Calculated properties

| formula | symmetry | case | theory | remark | result |
|---|---|---|---|---|---|
| K2Ti4O9 | C2/m | - | HSE06 | - | static dielectric constant 19 |
| Sr4GeI4 | C2/m | - | r2SCAN+rVV10 | - | largest principal value of the r2SCAN BTE lattice thermal conductivity tensor at room temperature 1.57 W/mK |
| GaGe$_{3}$C$_{3}$N | Pm | - | at 0 K, r2SCAN | - | largest linear electro-optic coefficient at constant strain 0.60 pm/V; maximum clamped n³r/ε (ε along the applied field) 1.07 pm/V; maximum clamped electro-optic figure of merit n³r 11.1 pm/V |
| LiNiSn$_{2}$ | Fm$\bar{3}$m | - | r²SCAN | - | mean atomic volume 17 Å³ per atom |
| VW$_{3}$ | Immm | (010) surface plane | r²SCAN | - | work function φ 4.8 eV |
| schafarzikite-type CoSb$_{2}$O$_{4}$ | - | - | r²SCAN | - | shear modulus G 20 GPa; Young's modulus of elasticity 53 GPa |
| inverse Heusler Fe$_{2}$CoGa | - | (311) surface plane | r²SCAN | - | surface formation energy 2.0 J/m² |
| BiU2N2 | I4/mmm | - | r²SCAN | - | solar absorptivity of a planar surface 55 %; T$_{vis}$ (daylight, 200 nm thick film) 0.00 %; quasi-static Q$_{LSPR}$ (−ε$_{1}$/ε$_{2}$) at 555 nm 0.00; reflectivity at 555 nm 45 % |
| Sc2GeS | I41/amd | (100) surface | r²SCAN | - | work function φ 4.0 eV |
| BiAl(BO3)2 | R-3 | - | r²SCAN | - | mean atomic volume 10 Å³ per atom |
| As$_{2}$OS$_{2}$ | P$\bar{1}$ | (20$\bar{1}$) surface plane | r2SCAN+D4 | may be polar | surface formation energy 0.3 J/m² |
| CaNb$_{2}$Ru$_{3}$ | P4/mmm | - | r²SCAN | - | shear modulus G 75 GPa; Young's modulus of elasticity 191 GPa |
| LiCaMgSiN$_{3}$ | C2/m | - | r2SCAN with the gap of HSE06, with independent particles | - | maximum refractive index over all polarization directions at a wavelength of 532 nm 2.13 |
| CuAs | P6$_{3}$/mmc | - | isotropic Eliashberg theory in PBEsol | - | T$_{c}$ (isotropic Migdal–Eliashberg) 3.5 K |
| SrPdIn | Pnma | (101) surface plane | r²SCAN | - | surface formation energy 0.7 J/m² |
| HoRh$_{2}$P$_{2}$ | P4/nmm | - | r²SCAN | 4f moments left out | magnetic moment per atom 0.0 μB/atom |